r2SCAN predicts that SiTa2 [P6_222, no. 180] (substrate: diamond(111)) has a film strain on (111) diamond in the best-matching simple epitaxial relationship of 0.3 %, an ε_misfit (best symmetry-preserving match on diamond(111)) of 0.3 %, an ε_misfit for the best simple lattice match to diamond(111) without symmetry breaking of 0.3 % and a minimal coincident interface area with diamond(111) within 2% mismatch of 22 Å².